Computed values

[r²SCAN's bands fitted to HSE06's (with spin-orbit coupling)] LiZn2InTe4 (I-42m): E_CBM − E_VBM of the bands used (HSE06+SOC) = 2.13 eV
[r²SCAN's bands fitted to HSE06's (with spin-orbit coupling)] PtGeTe (P213): E_CBM − E_VBM of the bands used (HSE06+SOC) = 0.51 eV
[r²SCAN's bands fitted to HSE06's (with spin-orbit coupling)] orthorhombic BaGe2, temperature: 600, bands: hse06, carriers: holes, doping: 19: E_CBM − E_VBM of the bands used (HSE06+SOC) = 0.93 eV
[r²SCAN's bands fitted to HSE06's (with spin-orbit coupling)] Zn2GeS4 (I-4), temperature: 300, bands: hse06, carriers: electrons, doping: 19: E_CBM − E_VBM of the bands used (HSE06+SOC) = 3.08 eV
[r²SCAN's bands fitted to HSE06's (with spin-orbit coupling)] ordered Mg0.25Cd0.25Zn0.5Te (I-4), temperature: 900, bands: hse06, carriers: holes, doping: 19: E_CBM − E_VBM of the bands used (HSE06+SOC) = 2.04 eV
[r²SCAN's bands fitted to HSE06's (with spin-orbit coupling)] LiGe3SbTe5 (R3m), temperature: 600, bands: hse06, carriers: holes, doping: 19: E_CBM − E_VBM of the bands used (HSE06+SOC) = 0.42 eV
[r²SCAN's bands fitted to HSE06's (with spin-orbit coupling)] Cu2ZnSiTe2S2 (C2): E_CBM − E_VBM of the bands used (HSE06+SOC) = 1.69 eV
[r²SCAN's bands fitted to HSE06's (with spin-orbit coupling)] KAs (P212121): E_CBM − E_VBM of the bands used (HSE06+SOC) = 1.31 eV
[r²SCAN's bands fitted to HSE06's (with spin-orbit coupling)] SrLa2Se4 (I-42d): E_CBM − E_VBM of the bands used (HSE06+SOC) = 2.48 eV
[r²SCAN's bands fitted to HSE06's (with spin-orbit coupling)] MgCd2Se3 (Cmc21), temperature: 600, bands: hse06, carriers: electrons, doping: 19: E_CBM − E_VBM of the bands used (HSE06+SOC) = 2.15 eV
[r²SCAN's bands fitted to HSE06's (with spin-orbit coupling)] CdGaSbS (Pmn21), temperature: 600, bands: hse06, carriers: holes, doping: 19: E_CBM − E_VBM of the bands used (HSE06+SOC) = 0.98 eV
[r²SCAN's bands fitted to HSE06's (with spin-orbit coupling)] ordered Mg0.2Zn0.8Se (P3m1): E_CBM − E_VBM of the bands used (HSE06+SOC) = 2.38 eV
[r²SCAN's bands fitted to HSE06's (with spin-orbit coupling)] BiSb3Te6 (Pm): E_CBM − E_VBM of the bands used (HSE06+SOC) = 0.13 eV
[r²SCAN's bands fitted to HSE06's (with spin-orbit coupling)] Bi6MoO12 (R-3): E_CBM − E_VBM of the bands used (HSE06+SOC) = 2.44 eV
[r²SCAN's bands fitted to HSE06's (with spin-orbit coupling)] TaNbO4 (C2/m): E_CBM − E_VBM of the bands used (HSE06+SOC) = 0.84 eV
[r²SCAN's bands fitted to HSE06's (with spin-orbit coupling)] ordered Mg0.5Cd0.5O (R-3m): E_CBM − E_VBM of the bands used (HSE06+SOC) = 2.95 eV